{"formula": "monoclinic BaHBr2", "sg": "P2/m", "xc": "PET-OMat-S (machine-learned potential)", "energy of formation [eV per atom]": -1.8}
{"formula": "trigonal WMo3N4", "sg": "P-3m1", "xc": "DFT (PBEsol)", "bulk modulus [GPa]": 390}
{"formula": "tetragonal NbVF6", "sg": "I4/mmm", "case": "+1% uniaxial strain along [110]", "xc": "DFT (PBEsol)", "net moment [μB per atom]": 0.0}
{"formula": "rhombohedral CaGeF6", "sg": "R-3m", "xc": "HSE06+BSE", "binding energy of the lowest direct exciton [eV]": 1.937, "refractive index at 589 nm with excitons": 1.566}